Computed values

Calculations on the reaction O-H* + SiH2(NEt2)2 → O-SiH2(NEt2)* + HNEt2 (first ligand exchange) on amorphous SiO2 with 4.1 OH/nm² (slab model with a 1.45 nm² lateral cell) with rev-vdW-DF2//r2SCAN+rVV10 (remark: r2SCAN+rVV10 missed its lab check on barriers; a higher saddle may lie on the way; one patch of a glass that a learned potential made; the by-product is still bonded) yield a reverse barrier (from the adsorbed products) of 0.12 eV. Calculations on the reaction Ge2H6(g) + Cl* → GeH3* + GeH3Cl(g) (exchange with a surface group; the two bonds swap partners) at a surface Si atom that is rebonded to a step on stepped Si(001)-2x1:Cl surface, SB steps, rebonded edge structure (slab model with a 4.73 nm² lateral cell) with r2SCAN+rVV10 (remark: not checked against measurements; other bonds change too; the product isn't quite the equation's) yield a reverse barrier (from the adsorbed products) of 0.72 eV. With RPBE//r2SCAN+rVV10, we obtain for the reaction GeH4(g) → GeH3* + H* (dissociative adsorption; GeH3 goes to the Si atom and H to the Ge atom) at two bonded surface atoms (bare Si and bare Ge) on hydrogen-passivated silicon (110) surface outside the reaction site (slab model with a 1.25 nm² lateral cell) (remark: r2SCAN+rVV10 missed its lab check on barriers; a lower path may exist; one fragment hasn't reached its own site; other bonds change too) a reverse barrier of 0.90 eV. With r2SCAN+rVV10, we obtain for the ligand transfer O* + SF4 → O-SF3* + F*, which hands F to a top Cu atom (originally bonded to 1 O) on adsorbate-free Cu2O(111) (periodic surface cell, 1.24 nm² in area) (remark: not checked against measurements; a barrierless path may exist; its electronic state is in doubt; much of the barrier may be the way back from a partly reacted state; other bonds change too) a reverse barrier of 1.97 eV. Calculations on a C dangling bond (backed by three Si) near the interface of SiO2 on the polar faces of 4H-SiC (0.8 Å into the 4H-SiC from interface 2, the C face, (000-1), of 4H-SiC against SiO2, total charge +1, reaction: C-H → bare C + H in a nearby bond) with HSE06 (remark: one path at one site in one model; this method missed its lab check) yield a reverse barrier of 0.82 eV. Calculations on the •Si≡Si3 defect near the SiO2/Si(001) interface in model 3 (0.8 Å into the Si from interface 2, total charge +1, reaction: Si-H + H in a bond of the channel → bare Si + H2) with HSE06 (remark: one path at one site in one model; the H2 is bound to the site; this method missed its lab check) yield a reverse barrier of 0.37 eV. With rev-vdW-DF2//r2SCAN+rVV10, we obtain for the reaction O-H* + ZrCl4 → O-ZrCl3* + HCl (first ligand exchange) on hydroxylated α-Al2O3(0001) surface (15.3 bridging OH nm⁻²) (slab model with a 1.37 nm² lateral cell) (remark: r2SCAN+rVV10 missed its lab check on barriers; other bonds change too) a reverse barrier (from the adsorbed products) of 0.84 eV. With HISS, we obtain for an N dangling bond (backed by two Si) near the interface of Si3N4 on the polar faces of Al0.25Ga0.75N (3.3 Å into the amorphous Si3N4 from interface 2, the N face, (000-1), of Al0.25Ga0.75N against Si3N4, total charge 0, reaction: N• + H2 → N-H + H) (remark: one path at one site in one model; the released atom ends up bonded, not free; an end point may not be fully relaxed; more than one step, with one saddle converged; the path dips below its end; not checked against measurements) a reverse barrier of 2.40 eV. Calculations on a Si dangling bond (backed by two O and one Ge) near the interface of SiO2 on Ge(001) (1.1 Å into the amorphous SiO2 from interface 2, total charge +1, reaction: Si-H + H on an anion → bare Si + H2) with HSE06 (remark: one path at one site in one model; the bonds that change differ from those named; this method missed its lab check) yield a reverse barrier of 1.24 eV. With r2SCAN+rVV10, we obtain for the etch step (*N)2(*NH)SiF + HCl(g) + NH3(g) → (*N)2SiClF···*NH2 + NH3(g) (HCl adding across the Si-N back bond (to *NH), with NH3 as the proton's relay) on β-Si3N4(0001) with 6.0 NH2 and 6.0 NH per nm² (1.50 nm² cell) (remark: this method missed its lab check on barriers; a higher saddle may lie on the way; the saddle covers only a later part of the step; the saddle covers only part of the step) a reverse barrier (from an intermediate) of 1.78 eV. With HISS, we obtain for an O vacancy near the interface of amorphous Al2O3 on amorphous InGa3Zn2O8 (1.2 Å into the amorphous Al2O3 from interface 1, total charge 0, reaction: the O vacancy + H2 → 2 H on its cations) (remark: one path at one site in one model; the products have a lower arrangement; not checked against measurements) a reverse barrier of 1.04 eV and a reaction energy (final less initial state) of -0.50 eV. With HSE06-D3(BJ)//r2SCAN+rVV10, we obtain for the etch step (*Ge)GeBr3 → *GeBr + GeBr2(g) (GeBr2 leaving; once the site has reacted with 2 Br2) on Br/Ge(100)-(2×1) with Br-Ge-Ge-Br dimers (simulation box with 1.28 nm² in-plane area) (remark: r2SCAN+rVV10 missed its lab check on barriers; includes the strain of a crowded layer; may include the relief of strain in an etched pit; other bonds change too) a reverse barrier (from the adsorbed products) of 0.84 eV. Calculations on a Ge-centred dangling bond with Si₂Ge back-bonds near the SiO2/Si0.75Ge0.25(001) interface with Si0.75Ge0.25 at its own relaxed lattice constant (1.4 Å into the Si0.75Ge0.25 from interface 1, total charge 0, reaction: Ge• + H2 → Ge-H + H) with HSE06 (remark: one path at one site in one model; the released atom ends up bonded, not free; an end point may not be fully relaxed; this method missed its lab check) yield a reverse barrier of 0.91 eV. With r2SCAN+rVV10, we obtain for the etch step *MoOCl2 + *Cl → MoOCl3(g) (the Mo is an adatom, and takes Cl from the terrace) on Mo(110) with a terrace Cl density of 3.6 per nm² (periodic surface cell, 1.12 nm² in area) (remark: not checked against measurements; a higher saddle may lie on the way; the product is barely a minimum; the saddle may be that of another motion) a reverse barrier (from the adsorbed products) of 0.02 eV. Calculations on a near-interface Si dangling bond backed by three N, Si3N4 on the polar faces of GaN (1.0 Å into the amorphous Si3N4 from interface 2, the N face, (000-1), of GaN against Si3N4, total charge 0, reaction: Si• + H2 → Si-H + H) with HISS (remark: one path at one site in one model; the products have a lower arrangement; not checked against measurements) yield a reverse barrier of 0.17 eV and a reaction energy (final less initial state) of 0.40 eV. Calculations on Ge dangling bond back-bonded to two Ge and one O near the GeO2/Ge(001) interface (0.9 Å into the Ge from interface 1, total charge 0, reaction: Ge-H + H′2 → Ge-H′ + HH′) with RPBE (remark: one path at one site in one model; an end point may not be fully relaxed; more than one step, with one saddle converged; the path dips below its end; not checked against measurements) yield a reverse barrier of 2.54 eV. With HISS, we obtain for V_O near the a-HfO2/a-In2O3 interface (2.0 Å into the amorphous HfO2 from interface 1, total charge +1, reaction: H in the O vacancy → the vacancy + H on a nearby anion) (remark: one path at one site in one model; the products have a lower arrangement; not checked against measurements) a reverse barrier of 1.14 eV and a reaction energy (final less initial state) of 0.60 eV. Calculations on an O vacancy near the interface of amorphous Al2O3 on amorphous In3GaZn2O8 (5.2 Å into the amorphous Al2O3 from interface 1, total charge +2, reaction: H in the O vacancy + H on a nearby anion → the vacancy + H2) with HSE06 (remark: one path at one site in one model; an end point may not be fully relaxed; may include a change elsewhere in the stack; not checked against measurements) yield a reverse barrier of 1.10 eV. With HISS, we obtain for oxygen atom at a regular site near the amorphous SiO2/amorphous InGaZnO4 interface, structural model 2 (2.1 Å into the amorphous InGaZnO4 from interface 2, total charge +1, reaction: O-H → H on another O, sought towards the channel's middle) (remark: one path at one site in one model; an end point may not be fully relaxed; not checked against measurements) a reverse barrier of 1.97 eV. Calculations on an N dangling bond (backed by three Al) near the interface of Al2O3 on Al0.25Ga0.75N(0001) (1.1 Å into the Al0.25Ga0.75N from interface 2, the N face, (000-1), of Al0.25Ga0.75N against Al2O3, total charge 0, reaction: N• + H2 → N-H + H) with LC-ωPBE (remark: one path at one site in one model; the H2 is bound to the site; the released atom ends up bonded, not free; a doubtful saddle; no saddle lies above both ends; not checked against measurements) yield a reverse barrier of 0.89 eV. With RPBE, we obtain for intact In–O bond near the amorphous Al2O3/amorphous InGaZnO4 interface (3.3 Å into the amorphous InGaZnO4 from interface 2, total charge 0, reaction: In-O + HF → In-F + H-O) (remark: one path at one site in one model; more than one step, with one saddle converged; not checked against measurements) a reverse barrier of 0.81 eV. Calculations on the etch step *Hf + *OH + HF(g) + NH3(g) → *Hf-F + H2O(g) + NH3(g) (HF turning OH into H2O, with NH3 as the proton's relay) on aminated monoclinic-phase HfO2(001) whose surface holds 3.8 bridging NH2 and 3.8 bridging OH per nm² (periodic surface cell, 1.06 nm² in area) with r2SCAN+rVV10 (remark: not checked against measurements; other bonds change too; the barrier may be largely the molecule's release from another site; the surface is metastable, as it has a lower form) yield a reverse barrier (from the adsorbed products) of 0.57 eV and an overall barrier (largest rise from any state to a later one, desorption included) of 1.58 eV. With HISS, we obtain for a Si dangling bond (backed by three Si, a model of the Pb1 centre) near the interface of Si4O5N2/Si(001) (1.0 Å into the Si from interface 2, total charge 0, reaction: Si-H + H2O → Si-OH + H2) (remark: one path at one site in one model; the bonds that change differ from those named; the products have a lower arrangement; not checked against measurements) a reverse barrier of 1.31 eV and a reaction energy (final less initial state) of 0.76 eV. With r2SCAN, we obtain for a near-interface As dangling bond back-bonded to one Al, one Ga and one In in Al2O3/As-terminated In0.5Ga0.5As(001) (1.0 Å into the In0.5Ga0.5As from interface 2, the lower As-terminated (001) face of In0.5Ga0.5As against Al2O3, total charge +1, reaction: As-H → bare As + H in a nearby bond) (remark: one path at one site in one model; the bonds that change differ from those named; an end point may not be fully relaxed; more than one step, with one saddle converged; the products have a lower arrangement; not checked against measurements) a reverse barrier of 0.61 eV. Calculations on V_O near the a-HfO2/a-SiO2 interface (0.3 Å into the amorphous HfO2 from interface 1, total charge 0, reaction: the O vacancy + H2 → 2 H on its cations) with RPBE (remark: one path at one site in one model; the H2 is bound to the site; not checked against measurements) yield a reverse barrier of 1.23 eV. With HSE06-D3(BJ)//r2SCAN+rVV10, we obtain for the reaction Ge2H6(g) → GeH3* + GeH3* (dissociative adsorption; GeH3 goes to the Si atom and GeH3 to the C atom) at the two atoms of one dimer (bare Si and bare C) on otherwise H-passivated Si(001)-2×1 surface (slab model with a 2.36 nm² lateral cell) (remark: r2SCAN+rVV10 missed its lab check on barriers; other bonds change too; the product isn't quite the equation's) a reverse barrier of 1.18 eV.